When ordered Ga2.5Al0.5NP2 [P3m1] ((11-20) biaxial strain, ε = +1.6%) is calculated with SG4, the volume is 17 Å³/atom.